First-principles data

PBEsol+D3(BJ) gives NaSbTe2 (space group R3m) (remark: doubtful: it includes the strain energy of another functional's geometry) a formation energy of -0.4 eV atom⁻¹. PET-OMat-S (machine-learned potential) gives ZrNbC2 (space group #160) a C44 of 60.32 GPa, a Poisson's ratio (Hill) of 0.303, a longitudinal wave speed c_L in a polycrystal of 7.346 km s⁻¹, a transverse wave speed c_T in a polycrystalline solid of 3.907 km s⁻¹ and a Debye temperature from elastic constants of 559.7 K.